PBE gives InAlGa2Y2N6 (P1) (P1 configuration, 57% heteroatomic pairs) an energy measured from that of the P1 ordering with an unlike-pair fraction of 71% of 0.556 meV per atom.